compound	symmetry	theory	remark	ΔE (vs. P63/m phase) [meV/atom]
willemite-II Si3N4	I-43d	SevenNet-l3i5+D3(BJ) (machine-learned potential)	-	68.37
Ge3N4	I-43d	SevenNet-0 (machine-learned potential)	-	52.25
Ge3As4	I-43d	DFT-PBE	doubtful: it includes the strain energy of another functional's geometry	-18.69
spinel Sn3N4	Fd-3m	vdW-DF2	doubtful: it includes the strain energy of another functional's geometry	-52.29